Computed values

Compound & Symmetry & Method & Remark & E_mix (ref. HfZrMoNi and HfZrVNi, both P4mm) [meV per atom] \\
\hline
tetragonal Hf₂Zr₂VMoNi₂ & I4mm & DFT (LDA) & doubtful: it includes the strain energy of another functional's geometry & 3.192 \\